DFT results

According to r²SCAN, Zr6Pd5Pt (space group P-1) has a DOS at the Fermi level (SOC included) of 0.76 per eV per atom. At the r²SCAN level, LaTaNbGe₂ (space group I-4m2) shows an imaginary part of the dielectric constant due to interband transitions at 3 eV of 17 and an imaginary part of the dielectric constant due to interband transitions at 5 eV of 9.0.